1. amorphous In-Ga-O with In:Ga = 2:1, O atom (neighbours Ga at 1.92 Å (which has 3 O), In at 2.19 Å (6 O), In at 2.21 Å (5 O), In at 2.42 Å (6 O); 2.7 Å from the defect) at an O vacancy (charge 0; the missing O was bonded to 2 In and 2 Ga; nearest metals Ga at 1.6 Å, Ga at 1.7 Å, In at 2.6 Å, In at 2.8 Å and Ga at 3.4 Å): r2SCAN with a full core hole (remark: such values missed their lab check; a learned potential made the glass; includes a lasting rearrangement of the glass) chemical shift of the O K absorption edge onset vs. the same atom with the defect absent -0.52 eV, shift in the center of gravity of the O K-edge absorption relative to the same atom without the defect 0.19 eV
2. amorphous In-Ga-O with In:Ga = 1:5, O atom (of a hydroxyl; neighbours Ga at 1.85 Å (which has 4 O), In at 2.12 Å (6 O); H at 1.019 Å; 1.02 Å from the defect) at interstitial H (charge +1; as a hydroxyl; nearest metals Ga at 2.4 Å, Ga at 2.5 Å, In at 2.5 Å, Ga at 2.7 Å and Ga at 3.3 Å): r2SCAN with a full core hole (remark: such values missed their lab check; a learned potential made the glass) chemical shift of the O K absorption edge onset vs. the same atom with the defect absent 1.31 eV, shift in the center of gravity of the O K-edge absorption relative to the same atom without the defect 1.26 eV
3. amorphous Ga-Zn-O with Ga:Zn = 1:1, O atom (neighbours Ga at 1.94 Å (which has 4 O), Zn at 2.01 Å (4 O), Zn at 2.04 Å (4 O), Ga at 2.14 Å (4 O); 2.61 Å from the defect) at an O vacancy (charge 0; the missing O was bonded to 3 Ga; nearest metals Ga at 1.6 Å, Ga at 1.7 Å, Ga at 2.4 Å, Zn at 3.0 Å and Zn at 3.4 Å): r2SCAN with half a core hole (remark: such values missed their lab check; a learned potential made the glass) chemical shift of the O K absorption edge onset vs. the same atom with the defect absent -0.21 eV, shift in the center of gravity of the O K-edge absorption relative to the same atom without the defect -0.24 eV
4. amorphous oxide with a metal composition of In:Ga:Zn = 3:1:1, O atom (neighbours Ga at 1.81 Å (which has 4 O), Zn at 1.99 Å (4 O), In at 2.17 Å (5 O); 2.47 Å from the defect) at an O vacancy (charge +2; the missing O was bonded to 2 In, 1 Ga and 1 Zn; nearest metals Zn at 2.3 Å, In at 2.5 Å, In at 2.7 Å, Ga at 2.9 Å and In at 3.1 Å): LAK with a full core hole on r2SCAN geometries (remark: such values missed their lab check; a learned potential made the glass) chemical shift of the O K absorption edge onset vs. the same atom with the defect absent -0.15 eV, shift in the center of gravity of the O K-edge absorption relative to the same atom without the defect -0.12 eV
5. amorphous oxide with a metal composition of In:Ga:Zn = 1:4:1, O atom (neighbours Ga at 1.85 Å (which has 3 O), Zn at 1.95 Å (4 O), In at 2.06 Å (6 O); 3.23 Å from the defect) at an O vacancy (charge 0; the missing O was bonded to 3 Ga; nearest metals Ga at 1.4 Å, Ga at 1.6 Å, Ga at 2.1 Å, Ga at 2.8 Å and Ga at 3.4 Å): r2SCAN with half a core hole (remark: such values missed their lab check; a learned potential made the glass) chemical shift of the O K absorption edge onset vs. the same atom with the defect absent -0.68 eV, shift in the center of gravity of the O K-edge absorption relative to the same atom without the defect 0.15 eV
6. amorphous Ga-Zn oxide (Ga:Zn = 1:2), O atom (of a hydroxyl; neighbours Ga at 2.04 Å (which has 5 O), Zn at 2.08 Å (4 O); H at 0.979 Å; 0.98 Å from the defect) at interstitial H (charge +1; as a hydroxyl; nearest metals Ga at 2.4 Å, Zn at 2.5 Å, Zn at 2.6 Å, Zn at 2.8 Å and Ga at 2.9 Å): r2SCAN with half a core hole (remark: such values missed their lab check; a learned potential made the glass; includes a lasting rearrangement of the glass) chemical shift of the O K absorption edge onset vs. the same atom with the defect absent 1.21 eV, shift in the center of gravity of the O K-edge absorption relative to the same atom without the defect 0.64 eV
7. amorphous In-Zn-O with In:Zn = 1:2, O atom (neighbours Zn at 1.91 Å (which has 4 O), Zn at 1.93 Å (4 O), In at 2.15 Å (5 O); 3.14 Å from the defect) at an O vacancy (charge +2; the missing O was bonded to 1 In and 3 Zn; nearest metals Zn at 2.5 Å, In at 2.8 Å, Zn at 2.9 Å, Zn at 3.0 Å and Zn at 3.1 Å): r2SCAN with a full core hole (remark: such values missed their lab check; a learned potential made the glass) chemical shift of the O K absorption edge onset vs. the same atom with the defect absent -0.15 eV, shift in the center of gravity of the O K-edge absorption relative to the same atom without the defect 0.14 eV
8. amorphous oxide with a metal composition of In:Ga:Zn = 3:2:1, O atom (of a hydroxyl; neighbours Zn at 2.03 Å (which has 3 O), In at 2.23 Å (6 O); H at 0.985 Å; 0.98 Å from the defect) at interstitial H (charge +1; as a hydroxyl; nearest metals Zn at 2.4 Å, In at 2.6 Å, Zn at 2.8 Å, Ga at 3.2 Å and Ga at 3.4 Å): r2SCAN with half a core hole (remark: such values missed their lab check; a learned potential made the glass) chemical shift of the O K absorption edge onset vs. the same atom with the defect absent 1.05 eV, shift in the center of gravity of the O K-edge absorption relative to the same atom without the defect 0.80 eV
9. amorphous In-Ga-O with In:Ga = 3:1, O atom (neighbours In at 2.03 Å (which has 4 O), In at 2.11 Å (5 O), In at 2.13 Å (6 O); 3.08 Å from the defect) at an O vacancy (charge +2; the missing O was bonded to 2 In and 1 Ga; nearest metals Ga at 2.0 Å, In at 2.5 Å, In at 3.0 Å, In at 3.2 Å and Ga at 3.4 Å): r2SCAN with a full core hole (remark: such values missed their lab check; a learned potential made the glass; includes a lasting rearrangement of the glass) chemical shift of the O K absorption edge onset vs. the same atom with the defect absent -0.77 eV, shift in the center of gravity of the O K-edge absorption relative to the same atom without the defect 0.06 eV
10. a-InGaZnO4 model prepared by cooling at 270 K/ps, O atom (neighbours Ga at 1.86 Å (which has 4 O), Zn at 2.05 Å (4 O), In at 2.18 Å (6 O), In at 2.36 Å (6 O); 2.58 Å from the defect) at an O vacancy (charge 0; the missing O was bonded to 1 In, 2 Ga and 1 Zn; nearest metals In at 1.2 Å, Ga at 1.7 Å, Ga at 2.3 Å, Zn at 2.6 Å and In at 3.6 Å): r2SCAN with a full core hole (remark: such values missed their lab check; a learned potential made the glass) chemical shift of the O K absorption edge onset vs. the same atom with the defect absent -0.12 eV, shift in the center of gravity of the O K-edge absorption relative to the same atom without the defect -0.23 eV
11. amorphous Ga-Zn-O with Ga:Zn = 1:5, O atom (neighbours Ga at 1.88 Å (which has 4 O), Zn at 1.94 Å (4 O), Zn at 2.05 Å (4 O), Zn at 2.27 Å (4 O); 2.79 Å from the defect) at an O vacancy (charge +2; the missing O was bonded to 4 Zn; nearest metals Zn at 2.1 Å, Zn at 2.6 Å, Zn at 2.7 Å, Zn at 2.8 Å and Zn at 3.4 Å): r2SCAN with a full core hole (remark: such values missed their lab check; a learned potential made the glass) chemical shift of the O K absorption edge onset vs. the same atom with the defect absent -0.23 eV, shift in the center of gravity of the O K-edge absorption relative to the same atom without the defect 0.15 eV
12. amorphous oxide with a metal composition of In:Ga:Zn = 1:3:6, O atom (of a hydroxyl; neighbours Ga at 1.96 Å (which has 5 O), Zn at 2.00 Å (4 O); H at 0.976 Å; 0.98 Å from the defect) at interstitial H (charge +1; as a hydroxyl; nearest metals Ga at 2.4 Å, Zn at 2.6 Å, Zn at 2.6 Å, Ga at 2.8 Å and Zn at 3.1 Å): LAK with a full core hole on r2SCAN geometries (remark: such values missed their lab check; a learned potential made the glass) chemical shift of the O K absorption edge onset vs. the same atom with the defect absent 2.04 eV, shift in the center of gravity of the O K-edge absorption relative to the same atom without the defect 1.07 eV
13. In2O3 in the amorphous state, O atom (neighbours In at 2.06 Å (which has 5 O), In at 2.08 Å (5 O), In at 2.08 Å (5 O); 2.52 Å from the defect) at an O vacancy (charge +2; the missing O was bonded to 4 In; nearest metals In at 2.4 Å, In at 2.4 Å, In at 2.4 Å, In at 2.5 Å and In at 3.1 Å): r2SCAN with a full core hole (remark: such values missed their lab check; a learned potential made the glass) chemical shift of the O K absorption edge onset vs. the same atom with the defect absent -0.25 eV, shift in the center of gravity of the O K-edge absorption relative to the same atom without the defect 0.31 eV
14. amorphous oxide with a metal composition of In:Ga:Zn = 1:1:2, O atom (neighbours Ga at 1.83 Å (which has 4 O), Zn at 1.89 Å (3 O), In at 2.11 Å (5 O); 3.67 Å from the defect) at an O vacancy (charge +2; the missing O was bonded to 1 In and 2 Zn; nearest metals Zn at 2.0 Å, Zn at 2.4 Å, In at 2.7 Å, Ga at 3.1 Å and Ga at 3.5 Å): r2SCAN with a full core hole (remark: such values missed their lab check; a learned potential made the glass) chemical shift of the O K absorption edge onset vs. the same atom with the defect absent -0.16 eV, shift in the center of gravity of the O K-edge absorption relative to the same atom without the defect 0.57 eV
15. amorphous oxide with a metal composition of In:Ga:Zn = 2:1:3, O atom (neighbours Ga at 1.90 Å (which has 4 O), Zn at 2.04 Å (4 O), Zn at 2.19 Å (4 O), In at 2.21 Å (5 O); 2.19 Å from the defect) at an O vacancy (charge 0; the missing O was bonded to 3 In and 1 Zn; nearest metals In at 2.2 Å, In at 2.3 Å, Zn at 2.4 Å, Zn at 3.2 Å and Zn at 3.2 Å): r2SCAN with half a core hole (remark: such values missed their lab check; a learned potential made the glass; it may ionize in a larger cell; includes a lasting rearrangement of the glass) chemical shift of the O K absorption edge onset vs. the same atom with the defect absent -0.01 eV, shift in the center of gravity of the O K-edge absorption relative to the same atom without the defect -0.40 eV
16. amorphous Ga-Zn oxide (Ga:Zn = 5:1), O atom (neighbours Ga at 1.91 Å (which has 5 O), Zn at 1.92 Å (5 O), Ga at 2.07 Å (5 O), Zn at 2.13 Å (5 O); 3.68 Å from the defect) at an O vacancy (charge 0; the missing O was bonded to 3 Ga; nearest metals Ga at 1.6 Å, Ga at 1.7 Å, Ga at 2.1 Å, Zn at 2.8 Å and Ga at 3.0 Å): r2SCAN with a full core hole (remark: such values missed their lab check; a learned potential made the glass) chemical shift of the O K absorption edge onset vs. the same atom with the defect absent -0.03 eV, shift in the center of gravity of the O K-edge absorption relative to the same atom without the defect 0.33 eV
17. amorphous In-Ga-Zn oxide (In:Ga:Zn = 2:1:2), O atom (neighbours In at 2.09 Å (which has 4 O), In at 2.12 Å (5 O), Zn at 2.17 Å (4 O), In at 2.18 Å (5 O); 2.32 Å from the defect) at an O vacancy (charge +2; the missing O was bonded to 2 In, 1 Ga and 1 Zn; nearest metals Ga at 2.1 Å, Zn at 2.4 Å, In at 2.4 Å, In at 2.7 Å and Ga at 3.0 Å): r2SCAN with half a core hole (remark: such values missed their lab check; a learned potential made the glass; includes a lasting rearrangement of the glass) chemical shift of the O K absorption edge onset vs. the same atom with the defect absent 0.31 eV, shift in the center of gravity of the O K-edge absorption relative to the same atom without the defect -0.40 eV
18. amorphous In-Zn-O with In:Zn = 1:5, O atom (neighbours Zn at 1.91 Å (which has 3 O), Zn at 1.98 Å (4 O), Zn at 2.05 Å (4 O), In at 2.27 Å (5 O); 1.65 Å from the defect) at an O vacancy (charge +2; the missing O was bonded to 4 Zn; nearest metals Zn at 1.9 Å, Zn at 2.2 Å, Zn at 2.5 Å, Zn at 2.5 Å and Zn at 3.3 Å): r2SCAN with half a core hole (remark: such values missed their lab check; a learned potential made the glass) chemical shift of the O K absorption edge onset vs. the same atom with the defect absent 0.20 eV, shift in the center of gravity of the O K-edge absorption relative to the same atom without the defect -0.34 eV
19. amorphous In-Ga-Zn oxide (In:Ga:Zn = 1:1:4), O atom (of a hydroxyl; neighbours Zn at 1.99 Å (which has 4 O), In at 2.17 Å (6 O), Ga at 2.27 Å (5 O); H at 0.982 Å; 0.98 Å from the defect) at interstitial H (charge +1; as a hydroxyl; nearest metals Zn at 2.3 Å, Ga at 2.6 Å, Ga at 2.7 Å, In at 2.9 Å and Zn at 2.9 Å): r2SCAN with half a core hole (remark: such values missed their lab check; a learned potential made the glass) chemical shift of the O K absorption edge onset vs. the same atom with the defect absent 1.66 eV, shift in the center of gravity of the O K-edge absorption relative to the same atom without the defect 1.41 eV
20. amorphous In-Ga-O with In:Ga = 1:1, O atom (neighbours Ga at 1.88 Å (which has 4 O), In at 2.08 Å (4 O), In at 2.13 Å (4 O); 2.35 Å from the defect) at an O vacancy (charge 0; the missing O was bonded to 3 In and 1 Ga; nearest metals In at 1.6 Å, In at 2.0 Å, Ga at 2.4 Å, In at 2.4 Å and In at 3.7 Å): LAK with a full core hole on r2SCAN geometries (remark: such values missed their lab check; a learned potential made the glass) chemical shift of the O K absorption edge onset vs. the same atom with the defect absent -0.17 eV, shift in the center of gravity of the O K-edge absorption relative to the same atom without the defect -0.24 eV
21. amorphous Ga-Zn-O with Ga:Zn = 2:1, O atom (of a hydroxyl; neighbours Ga at 1.95 Å (which has 5 O), Zn at 2.10 Å (4 O), Zn at 2.10 Å (5 O); H at 1.000 Å; 1.0 Å from the defect) at interstitial H (charge +1; as a hydroxyl; nearest metals Ga at 2.4 Å, Zn at 2.5 Å, Zn at 2.5 Å, Ga at 2.7 Å and Ga at 2.8 Å): LAK with a full core hole on r2SCAN geometries (remark: such values missed their lab check; a learned potential made the glass) chemical shift of the O K absorption edge onset vs. the same atom with the defect absent 2.21 eV, shift in the center of gravity of the O K-edge absorption relative to the same atom without the defect 0.89 eV
22. amorphous oxide with a metal composition of In:Ga:Zn = 2:3:1, O atom (neighbours Ga at 2.02 Å (which has 5 O), In at 2.11 Å (4 O), In at 2.14 Å (5 O); 2.54 Å from the defect) at an O vacancy (charge 0; the missing O was bonded to 2 In and 2 Ga; nearest metals Ga at 1.6 Å, In at 2.0 Å, In at 2.2 Å, Ga at 2.2 Å and Zn at 3.5 Å): r2SCAN with half a core hole (remark: such values missed their lab check; a learned potential made the glass) chemical shift of the O K absorption edge onset vs. the same atom with the defect absent -0.33 eV, shift in the center of gravity of the O K-edge absorption relative to the same atom without the defect -0.10 eV